Computed values

With B3LYP, we obtain for Lu7Bi8ZrO32 (I222) a net magnetic moment μ of 0.00 Bohr magnetons per atom.
Calculations on Zr2Ta3Ga2Ge2 (P21/c) with r²SCAN yield a net magnetic moment μ of 0.00 Bohr magnetons per atom.
With r²SCAN, we obtain for Ti5Co2Zn4 (No. 139) (remark: the magnetic order is undecided) a net magnetic moment μ of 0.00 Bohr magnetons per atom.
With r2SCAN+rVV10, we obtain for Nd2TeS2 (No. 62) (remark: 4f moments left out) a net magnetic moment μ of 0.00 Bohr magnetons per atom.
Calculations on sanmartinite (zinc tungstate) with HSE06+D3 yield a net magnetic moment μ of 0.00 Bohr magnetons per atom.
With r2SCAN+U, we obtain for LiNiSbO4 (No. 91) a net magnetic moment μ of 0.00 Bohr magnetons per atom.
Calculations on Ba4Zr3TiO12 (No. 229) with r2SCAN+rVV10 yield a net magnetic moment μ of 0.00 Bohr magnetons per atom.
Calculations on CdInPS (No. 24) with r²SCAN yield a net magnetic moment μ of 0.00 Bohr magnetons per atom.
Calculations on hexagonal SrNiO3 (P63/mmc) with r2SCAN+U+rVV10 yield a net magnetic moment μ of 0.00 Bohr magnetons per atom.
With HSE06, we obtain for La2MgGeO6 (No. 148) a net magnetic moment μ of 0.00 Bohr magnetons per atom.
Calculations on MgHf3 (No. 221) with r²SCAN yield a net magnetic moment μ of 0.00 Bohr magnetons per atom.
Calculations on SnGe2O6 (No. 162) with r2SCAN+rVV10 yield a net magnetic moment μ of 0.00 Bohr magnetons per atom.